* Ru₂Ag₃AuO₁₀ (space group Pmm2): vdW-DF-cx (remark: doubtful: it includes the strain energy of another functional's geometry) energy of mixing from RuAg2O5 and RuAu2O5 in the I4mm structure -17.48 meV/atom